DFT results

With r2SCAN+rVV10, we obtain for BiTe₂ in C2/m a theoretical least direct gap of 0.51 eV.